| compound | space group | system | functional | remark | energy of formation [eV] |
|---|---|---|---|---|---|
| NbRuTa₂ | Fm-3m | neutral Ta vacancy defect (Vac_Ta), pure-element reservoirs, 32-atom supercell | rev-vdW-DF2 | doubtful: it includes the strain energy of another functional's geometry | 4.1 |
| GeKS₄Y | P2₁ | neutral K vacancy defect (Vac_K), pure-element reservoirs, 28-atom supercell | PBEsol | - | 3.9 |
| KRuO3 | R-3 | neutral Ru vacancy, 70-atom cell, from the pure elements | r2SCAN+SOC | doubtful: it includes the strain energy of another functional's geometry | 4.3 |
| BaTi2Nb2O6 | P4/mmm | neutral O interstitial, 33-atom cell, from the pure elements | TM | doubtful: it includes the strain energy of another functional's geometry | -3.5 |
| ordered Cd₀.₂₅Zn₀.₇₅S₀.₅Se₀.₅ | P-4m2 | neutral Zn vacancy defect (Vac_Zn) (next to 4 Se), pure-element reservoirs, 32-atom supercell | HSE06 | doubtful: it includes the strain energy of another functional's geometry | 4.5 |
| Co3Pd2Ni5 | Cm | neutral Ni vacancy (next to 4 Co and 8 Ni), 30-atom cell, from the pure elements | HSE06 | doubtful: it includes the strain energy of another functional's geometry | 0.6 |
| IrSiY | Pnma | neutral Si vacancy defect (Vac_Si), pure-element reservoirs, 24-atom supercell | r2SCAN | - | 2.8 |
| Cu₅PdZn₆ | Cmmm | neutral Zn vacancy defect (Vac_Zn) (next to 6 Cu, 2 Pd and 4 Zn), pure-element reservoirs, 36-atom supercell | PBEsol | - | 1.4 |
| InPd₄Sr | F-43m | neutral antisite Sr on the In sublattice (Sr_In), pure-element reservoirs, 24-atom supercell | HSE06 | doubtful: it includes the strain energy of another functional's geometry | -0.6 |
| SrLa2Ag | P4mm | neutral La-on-Sr antisite, 32-atom cell, from the pure elements | r2SCAN+SOC | - | 0.0 |
| Cu₂GeS₂Te₂Zn | Fmm2 | neutral Ge vacancy defect (Vac_Ge), pure-element reservoirs, 32-atom supercell | PBEsol | - | 1.3 |
| Ag₂F₈InNi | P2/m | neutral antisite In on the Ag sublattice (In_Ag), pure-element reservoirs, 24-atom supercell | rVV10 | - | -3.8 |
| CdZn2S2Te | P3m1 | neutral Te vacancy, 24-atom cell, from the pure elements | PET-MAD-S 1.6+D3(BJ) (machine-learned potential) | - | 3.4 |
| AuBaGeIn₂ | I4mm | neutral Au vacancy defect (Vac_Au), pure-element reservoirs, 25-atom supercell | BEEF-vdW | doubtful: it includes the strain energy of another functional's geometry | 1.0 |
| Ru₃Y₃Zn₈ | C2/m | neutral native Ru interstitial (Ruᵢ), pure-element reservoirs, 28-atom supercell | r2SCAN+D3(BJ) | - | 1.1 |
| KRhTe₂ | R-3m | neutral antisite Te on the Rh sublattice (Te_Rh), pure-element reservoirs, 28-atom supercell | SCAN | doubtful: it includes the strain energy of another functional's geometry | 2.2 |